Al2PBi (I-42d), -3% uniaxial strain along [001] by DFT-HSE06 → calculated min. direct gap 1.260 eV
TaNbMo₄ (#164) by DFT (LDA) → density of states N(E) averaged over approximately E_F ± 0.2 eV 0.514 states/eV per atom
ZrSn₂S₃Se₃ (#156), +1.5% strain applied along the [112̄0] axis by evGW0@r2SCAN → calculated min. direct gap 2.152 eV
In₂Al₃N₅ (#166), -1% strain applied along the [112̄0] axis by DFT-r2SCAN → lowest optical phonon frequency at Γ (imaginary shown as negative) 91.46 cm-1, isotropic average of the lattice thermal conductivity tensor at 300 K 12.18 W/m·K, lattice thermal conductivity perpendicular to the c axis at 300 K 13.71 W/m·K, c-axis phonon thermal conductivity κ_ph at T = 300 K 9.105 W/m·K, average κ_L at 300 K (isotopically pure) 12.19 W/m·K